RuSn2 (I4/mcm), Au substituting for Sn, 1 in 16; r2SCAN+SOC (remark: doubtful: it includes the strain energy of another functional's geometry); energy of substitution: 0.77 eV
Cu₃SbS₄ (Pmn2₁), copper-site chromium (site 1 of 2), 1 in 12; MACE-MPA-0 (machine-learned potential); energy of substitution: -0.47 eV